Computed values

[VASP (PBEsol, Makov-Payne)] three-coordinated O vacancy next to the Sr dopant in HfO2 (Δμ(O) = −2 eV): trap depth of the first electron = 0.977 eV, effective correlation energy U_eff = 0.812 eV, BE = 1.79 eV